Crystal  Space group  Case  Functional  Remark  Result
HfMgO6Y2  R3  neutral Y_Hf, supercell of 40 atoms  GGA-PBEsol  -  total magnetic moment per cell 1 μ_B; largest local spin magnetic moment μ_spin 0.107 μ_B
AgScTe2  P-421m  neutral V_Te, 32 atoms per supercell, pure elements as reference  r2SCAN-L  doubtful: it includes the strain energy of another functional's geometry  E_f 2.29 eV
Cs2Se3SnTeZn  Cm  -  GAM  -  V/N 37.9 Å³/atom
AgMg4Sc3  P4/mmm  -  HISS  -  density of states within about 0.4 eV of the Fermi energy 0.552 states/eV per atom
Rh2Te  P31m  neutral Te_Rh (4-fold site), supercell of 27 atoms  rev-vdW-DF2  doubtful: a label or description may not fit the structure that was computed  density of states within about 0.4 eV of the Fermi energy 0.522 states/eV per atom
monazite-type CaO4S  -  Te_S, 1 out of 4  HSE12  -  calculated largest energy gap near the Fermi level 5.612 eV; calculated HOMO-LUMO gap 5.612 eV
HgMgTlY  F-43m  neutral V_Mg, supercell of 32 atoms  HSE06 hybrid DFT  -  calculated HOMO-LUMO gap 0.000 eV
Se2V  P63/mmc  -  rVV10  -  magnetic moment 0.28 μB per atom